Task: estimate the SevenNet-0 (machine-learned potential) result for tetragonal GeHfN2 (P4/mmm) (remark: without LO-TO splitting).
Answer: ω_max(Γ) 316 cm^-1